{"compound": "TiIrAu", "space_group": "C2/m", "method": "r2SCAN", "minimum interatomic distance [angstrom]": 2.542}
{"compound": "TiTaMo₃", "space_group": "No. 42", "system": "(010) facet, d_slab = 6.8 Å", "method": "r2SCAN", "surface energy per unit area [J/m2]": 2.72}
{"compound": "Rb₂Te₅", "space_group": "No. 12", "system": "(001) facet, d_slab = 10.2 Å", "method": "GW (G0W0@r2SCAN)", "calculated smallest valence-to-conduction band gap at the same k-point [eV]": 1.900}
{"compound": "PbSnSSe", "space_group": "Pm", "system": "sheet, 1 layer", "method": "GAM", "remark": "doubtful", "VBM depth below vacuum [eV]": 4.81}